First-principles data

Calculations on Cd substituting for Tl in RbTlIn2I4 in P2/m (1 in 4) with DFT (LDA) (remark: doubtful: it includes the strain energy of another functional's geometry) yield a substitutional energy of 1.53 eV. With DFT (r2SCAN), we obtain for PdFePt5 in Cm (remark: doubtful: it includes the strain energy of another functional's geometry) an excess enthalpy over a mechanical mixture of C2/m PdPt6 and C2/m PdFe6 of -126.8 meV per atom. Calculations on B substituting for N (next to 3 Hf and 3 Zr) in HfZrNbN2 in R3m (25% B) with DFT (LDA) yield a density of states within about 0.4 eV of the Fermi energy of 0.495 states/eV per atom. With DFT (r2SCAN), we obtain for the (100) surface plane of WRh3 in Pmmn (slab thickness = 4.3 Å) a workfunction of 5.06 eV.